compound	symmetry	system	method	result
Mg₅S₄Se	R3m, no. 160	-	HSE03	min. optical phonon freq. at Γ (imag. as negative) 45.08 cm⁻¹
Ge₂MnSe₄	R-3m, no. 166	at 3 GPa	HSE06	calculated band gap E_g 0.00 eV